reaction Ir(C2H4)2(Cp)* → Ir(cyclo[CCHCHCHCH])(C2H4)2* + H* on Ir(111) precovered with 1.2 (Cp) per nm², 1.61 nm² cell by rev-vdW-DF2 (remark: this method missed its lab check on clean surfaces' barriers) => reaction barrier measured from the adsorbed reactant 0.26 eV
the reaction CH3OH* → CH2OH* + H* on Mo(110) precovered with 1.1 PhMe per nm², 1.75 nm² cell by r²SCAN+rVV10//rev-vdW-DF2 (remark: the same calculation in rev-vdW-DF2 missed its lab check on clean surfaces' barriers) => reaction barrier measured from the adsorbed reactant 0.70 eV, transition-state energy relative to the separately adsorbed products 1.24 eV
chd* → cyclo[CH2CHCHCHCHCH]* + H* on the (111) facet of Rh precovered with 9.9 F per square nanometre, 1.01 nm² cell, chd: 1,3-cyclohexadiene by r²SCAN+rVV10//rev-vdW-DF2 (remark: the same calculation in rev-vdW-DF2 missed its lab check on clean surfaces' barriers; the slab's lower magnetic state isn't used) => reaction barrier measured from the adsorbed reactant 0.09 eV
reaction Ru(acac)2(CO)2* → Ru(acac)2(CO)* + CO* on Ru(10-15) precovered with 1.2 acac per nm², 1.69 nm² cell, acac: acetylacetonate by rev-vdW-DF2 (remark: this method missed its lab check on clean surfaces' barriers) => reaction barrier measured from the adsorbed reactant 0.51 eV